{"formula": "Al1 Li1", "sg": "Fd3̄m", "case": "carbon–vacancy complex (Cᵢ–V(Li)), in a hole beside the vacant site", "xc": "PBEsol", "remark": "not checked against measurements; may depend on the cell's size", "formation energy relative to that of another arrangement of the same pair [eV]": -0.21}
{"formula": "Al6 Re1", "sg": "Cmcm", "case": "oxygen–vacancy complex (Oᵢ–V(Al)), vacancy on the 8f Al site, in a hole beside the vacant site", "xc": "PBEsol", "remark": "not checked against measurements", "formation energy relative to that of another arrangement of the same pair [eV]": -0.16, "relative formation energy of O (most stable site = 0) under extreme Al-rich conditions, at which a native defect forms at no energy cost [eV]": 1.51, "relative formation energy of O (most stable site = 0) under extreme Re-rich conditions, at which a native defect forms at no energy cost [eV]": 1.08, "E_f − E_f,min for O sites at mid-range chemical potentials [eV]": 1.29}